[rev-vdW-DF2//r2SCAN+rVV10] bare (10-10)-oriented GaN substrate, etch step NF3(g) → 3 F (each on 1 Ga) + N (on 1 N), which frees N2, with the surface's Ga-N formed, and Ga-N and Ga-N parted (NF3 breaking its N-F bond), periodic slab with a lateral area of 0.99 nm² (remark: not checked against measurements): adsorption energy of the pre-reaction complex (negative if exothermic) = -0.28 eV, reaction energy from separated reactants to product = -7.63 eV
[PBEsol] (Sr, Sn)-codoped w-AlN with Sr on 12.5% and Sn on 12.5% of cation sites, cell relaxed to zero stress, single Al36Sr6Sn6N48 SQS, lowest-energy polarization inversion path found with no imposed uniformity, 48 f.u. (remark: not checked against measurements): barrier height for polarization switching = 68.3 meV per formula unit
[PBE0-D3(BJ)//ωB97X-D3(BJ)] gas-phase dissociative electron attachment e⁻ + NbCl4(NEtMe) → NbCl3(NEtMe) + Cl⁻ (remark: not checked against measurements): E_th (thermochemical, 0 K) = -0.49 eV
[r2SCAN] monoclinic HfO2 [P21/c], C on O's site next to In on Hf's site, charge +3, on the O site with 3 Hf at 2.04 to 2.14 Å (remark: such values missed their lab check): initial-state ΔBE(O 1s) vs. defect-free crystal (single atom at r = 2.1 Å from defect center) = 2.12 eV, initial-state ΔBE(O 1s) vs. defect-free crystal (single atom at r = 2.2 Å from defect center) = 1.66 eV, initial-state ΔBE(O 1s) vs. defect-free crystal (single atom at r = 2.3 Å from defect center) = 0.29 eV, initial-state ΔBE(O 1s) vs. defect-free crystal (single atom at r = 2.4 Å from defect center) = 1.67 eV, initial-state ΔBE(O 1s) vs. defect-free crystal (single atom at r = 2.5 Å from defect center) = 0.52 eV, initial-state ΔBE(O 1s) vs. defect-free crystal (single atom at r = 2.8 Å from defect center) = 1.50 eV